Calculations on Hg5SSe4 (space group R3m) with HISS yield a V/N of 28 Å^3/atom.